Sn3CSi8 (C222) by PBEsol -> formation energy 0.22 eV/atom
NiCu (C2/m) by PBEsol -> formation energy 0.03 eV/atom
BiCuSeO (P4/nmm) by SevenNet-0 (machine-learned potential) -> formation energy -0.68 eV/atom
SrHfZn2Cd2Sb4 (P2/m) by PBE (remark: doubtful: it includes the strain energy of another functional's geometry) -> formation energy -0.19 eV/atom
ZrMoN2 (P-6m2) by PBE -> formation energy -0.86 eV/atom
In6GaB2Al3Sb12 (P1) by PBEsol -> formation energy 0.09 eV/atom
Ta3MoSe8 (Cm) by r2SCAN+D3(BJ) -> formation energy -0.87 eV/atom
Hf4SeS3Te4 (P3m1) by PBE+D3(BJ) -> formation energy -1.20 eV/atom
HfZrO4 (P21/m) by PW91 (remark: doubtful: it includes the strain energy of another functional's geometry) -> formation energy -3.56 eV/atom
FeCoSi4 (R-3m) by r²SCAN -> formation energy -0.24 eV/atom
Sc2Ni2Sn (P4/mbm) by PBE -> formation energy -0.61 eV/atom
V2MnFe (P4/mmm) by PBEsol (remark: doubtful: it includes the strain energy of another functional's geometry) -> formation energy -0.23 eV/atom
Ni2Ge (P63/mmc) by PBEsol -> formation energy -0.34 eV/atom; vs expt.: Ni2Ge (Pnma): formation enthalpy = -26.3 kcal/mol (298 K)
InGaAsSb (Pm) by PBEsol+D3(BJ) (remark: doubtful: it includes the strain energy of another functional's geometry) -> formation energy -0.09 eV/atom
GeSb2Te4 (R3m) by SCAN (remark: doubtful: it includes the strain energy of another functional's geometry) -> formation energy -0.08 eV/atom; vs expt.: GeSb2Te4 (layered tetradymite-like, R-3m): formation enthalpy = -79.14 kJ/mol (298 K, silver-saturated, extrapolated from 455-505 K, EMF of galvanic cells)
Co3Ni3Sn4Te3S (Cm) by r²SCAN (remark: doubtful: it relaxed to a cell whose proportions differ from the given one's by over 8%) -> formation energy -0.04 eV/atom
Sn3SiO8 (P2) by MACE-MPA-0 (machine-learned potential) -> formation energy -1.98 eV/atom
Cd2Zn3S3Se2 (R3m) by PBEsol (remark: doubtful: it includes the strain energy of another functional's geometry) -> formation energy -0.65 eV/atom
Ga2Al2N2AsP (P2) by PBEsol (remark: doubtful: it includes the strain energy of another functional's geometry) -> formation energy -0.43 eV/atom
KHg2 (Imma) by r²SCAN -> formation energy -0.30 eV/atom; vs expt.: formation enthalpy = -20 kcal/mol, or -0.289 eV/atom (298 K)
CdHgPI (Pmm2) by SevenNet-0 (machine-learned potential) -> formation energy -0.23 eV/atom
Pb2MoWO8 (I-4) by PBE -> formation energy -1.87 eV/atom
InAl5As6 (P-3m1) by MACE-MPA-0 (machine-learned potential) -> formation energy -0.19 eV/atom
Mg4Sn2SiGeN8 (P1) by PET-OMat-S+D3(BJ) (machine-learned potential) -> formation energy -0.73 eV/atom